EuMgSiO4 (I-4) / r2SCAN+U, with Eu²⁺ and U = 5 eV / lowest-lying empty 4f level position calculated with r2SCAN + Hubbard U: 12.7 eV / r2SCAN+U energy of the highest occupied 4f state: 2.2 eV
K2Cu2NiO4 (C2/m) / r²SCAN / volume per atom: 15.5 Å3/atom
Tl2Pb2S3 (C2/c) / r2SCAN+rVV10 / magnetization M: 0.00 μB per atom
PbBeO2 (C222_1) / r2SCAN+rVV10 / mass per unit volume: 7.67 g/cm3 / cohesion energy: 5.06 eV atom⁻¹